compound	space group	case	method	remark	result	experimental value
chromium(III) oxychloride	Pmmn	two-dimensional structure, 3L	r2SCAN+rVV10	-	ionization energy 6.39 eV	-
β-strontium disilicide	I4$_{1}$/amd	(110) face, film 7.8 angstroms in thickness	PBEsol	-	DOS near E$_{F}$ (about ±0.2 eV) 0.468 states/eV per atom	-
Ga5AlAs6	P3m1	neutral Ga vacancy (site 2 of 5), 36-atom cell	PBE	-	average displacement of first-nearest-neighbor atoms away from the defect site -0.251 angstrom; maximum host-atom displacement 0.290 angstrom	-
silicon dioxide	I-4	(110) face, film 18.8 angstroms in thickness	PBE	-	electron affinity χ 4.36 eV	SiO2 (amorphous): electron affinity = 0.9 eV (298 K)
InBAs$_{2}$	P3m1	neutral interstitial O atom ($\mathrm{O_{i}}$), 36-atom cell, μ$_{i}$ = μ$_{i}$(pure element)	LDA	doubtful: it includes the strain energy of another functional's geometry	E$_{f}$ -1.91 eV	-
FeNi$_{3}$Si$_{2}$	Amm2	-	PBE	-	theoretical energy band gap 0.00 eV	-
MgY$_{2}$C$_{2}$	P-6m2	In dopant on a Mg site ($\mathrm{In_{Mg}}$), 1 in every 7 substituted	r²SCAN	doubtful: it includes the strain energy of another functional's geometry	substitution energy E$_{sub}$ -0.10 eV	-
TiTaC$_{2}$	R-3m	F dopant on a C site ($\mathrm{F_{C}}$), 1 in every 14 substituted	BLYP	doubtful: it includes the strain energy of another functional's geometry	substitution energy E$_{sub}$ -2.20 eV	-